Calculated properties

compound & system & theory & total magnetic moment per atom [μB per atom] \\
\hline
MnSnAgTe$_3$ & (001) surface slab, about 9 Å thick (on the ordered crystal's own axes), with S for the outermost Te & HSE06 & 0.7 \\